First-principles data

DD-PBE0 on HSE06 geometries predicts that a vacant zinc site in GaInO4Zn in P2/m, no. 10 (Ga and Zn ordered in rows, charge -1, spin 1/2, about Cs symmetry, nucleus: In with 6 O at 2.14 to 2.21 Å, 3.98 Å from the atom with the most spin) (remark: this charge is never the stable one) has an e²Qq/h of ¹¹⁵In of 154 MHz and a net unpaired spin inside the atomic Voronoi polyhedron of 0.000 electrons. PBEsol on HSE06 geometries predicts that a vacant oxygen site adjacent to a vacant indium site in c-In2O3 (charge 0, spin 1/2, on the In site with 6 O at a mean 2.19 Å, about C1 symmetry, nucleus: In with 6 O at 2.11 to 2.22 Å, 4.66 Å from the atom with the most spin) (remark: this charge is never the stable one) has an e²Qq/h of ¹¹⁵In of 177 MHz and a net unpaired spin inside the atomic Voronoi polyhedron of 0.001 electrons.